Simulation summary

Sn$_{4}$NiPd (space group P4/mmm), at 2 gigapascals; LDA (VWN); calculated band gap 0.00 eV
Zn2Hg2SeTe3 (space group P3m1), -2.4% biaxial strain in the (10-10) plane, other dimensions held; PET-MAD-S 1.6 (machine-learned potential); lowest optical phonon frequency at Γ (imaginary shown as negative) 19.27 cm^-1
ScZnCsF$_{6}$ (space group P312); r²SCAN+SOC; calculated smallest direct gap 6.277 eV
InZnTi$_{4}$N$_{2}$ (space group P$\bar{6}$m2); GGA-PBEsol; formation energy -1.18 eV atom⁻¹
CuScBaTe$_{3}$ (space group Cmcm); r2SCAN meta-GGA; crystal density 5.880 g cm⁻³; ⟨d$_{NN}$⟩ 2.815 Å; lattice parameter along the a axis 4.342 Å; b lattice parameter 14.80 Å; lattice constant c 11.05 Å; mean first-shell distance at the Te site 2.727 Å
Al$_{2}$In$_{4}$P$_{3}$Sb$_{3}$ (space group P3m1), uniaxial strain ∥ [11$\bar{2}$0]: +1.6%; GGA-PBEsol; volume per atom 28.2 A^3/atom
ZnAg$_{2}$GeSe$_{4}$ (space group I$\bar{4}$2m); PET-OMAD-S (machine-learned potential); max. Γ phonon freq. (computed cell) 262.3 cm^-1
GaInS$_{2}$ (space group Pmn2$_{1}$); DFT-LDA; polycrystalline longitudinal sound velocity 4.002 km/s; polycrystalline shear wave velocity 2.360 km/s; Debye temperature from elastic constants 284.7 K
ZnCuIrLa (space group R3m); v2-sregTM; calculated band gap 0.00 eV
Ba$_{3}$NAs (space group P6$_{3}$/mmc); HSE06 hybrid DFT; formation energy -0.87 eV atom⁻¹
AlCu$_{2}$Nb (space group P6$_{3}$/mmc); r²SCAN+D3(BJ)-ATM; volume per atom 14.1 A^3/atom
AgCuBa$_{2}$ (space group R3m); r²SCAN+SOC; near-Fermi-level density of states (DOS, window half-width ≈ 0.2 eV) 0.685 states/eV per atom; Fermi-surface average of v$_{F}$ 3.644 10⁵ m/s